defect chalcopyrite HgGa$_{2}$Se$_{4}$ (space group I-4) by r2SCAN+D4 → lattice constant a 5.770 Å, lattice constant c 10.792 Å [experiment: a = 5.715, c = 10.78 Å (defect chalcopyrite, 298 K)]